{"compound": "Pt6PdAl", "space_group": "P4/mmm", "system": "neutral Pt-on-Al antisite, 32-atom cell, from the pure elements", "method": "MS-B86bl", "E_form [eV]": 3.01}
{"compound": "yttrium scandium gallium oxide YScGa2O6", "space_group": "P-3, No. 147", "method": "SCAN", "remark": "doubtful: it includes the strain energy of another functional's geometry", "ΔE_mix vs. P63cm YGaO3 and P63cm ScGaO3 [meV per atom]": -1.945}
{"compound": "Zr5C2N3", "space_group": "I4/mmm, No. 139", "method": "HSE", "remark": "doubtful: it includes the strain energy of another functional's geometry", "E_form [eV per atom]": -1.54}
{"compound": "scandium hafnium antimonide Sc3Hf2Sb3", "space_group": "P63/mcm, No. 193", "method": "HSE", "D(E) averaged from about 0.4 eV below to about 0.4 eV above E_F [states/eV per atom]": 0.426}
{"compound": "MoTaS2Se2", "space_group": "P-6m2, No. 187", "system": "V_S^0, 24-atom cell", "method": "rev-vdW-DF2", "D(E) averaged from about 0.4 eV below to about 0.4 eV above E_F [states/eV per atom]": 0.246}
{"compound": "SrScCuSeTe2", "space_group": "Cmcm, No. 63", "method": "optB86b-vdW", "remark": "doubtful: it includes the strain energy of another functional's geometry", "E_form [eV per atom]": -1.27}
{"compound": "1T-VSe2", "space_group": "P-3m1", "system": "Pb substituting for V, 25% Pb", "method": "LDA", "D(E) averaged from about 0.4 eV below to about 0.4 eV above E_F [states/eV per atom]": 0.732, "spin polarization ratio near the Fermi energy [%]": 32.21, "net spin magnetisation per cell [μB]": 3.237, "maximum local spin moment [μB]": 1.140}
{"compound": "Sc3In5 intermetallic", "space_group": "Cmmm, No. 65", "system": "V_In^0 (site 2 of 3), 32-atom cell, In-rich", "method": "PET-MAD-S 1.6 (machine-learned potential)", "E_form [eV]": 1.67}
{"compound": "InGa4NAs4", "space_group": "R3m", "system": "(11-20) surface, 3.9 Å film", "method": "LDA", "remark": "doubtful: it includes the strain energy of another functional's geometry", "γ_surf [J/m^2]": 0.61}
{"compound": "iron aluminum silicide Fe8Al2Si", "space_group": "C2/m, No. 12", "system": "(001) face, 15.8 Å film", "method": "r²SCAN", "magnetic moment per atom [μ_B/atom]": 1.66}
{"compound": "titanium ruthenium phosphide TiRuP", "space_group": "P31m, No. 157", "system": "Te_P (next to 6 Ru and 3 Ti), 1 in 9", "method": "MS0", "D(E) averaged from about 0.4 eV below to about 0.4 eV above E_F [states/eV per atom]": 0.549}
{"compound": "CsTlCu2Cl4", "space_group": "I222", "system": "(010) surface, 11.9 Å film", "method": "PET-OMAD-S+D3(BJ) (machine-learned potential)", "γ_surf [J/m^2]": 0.22}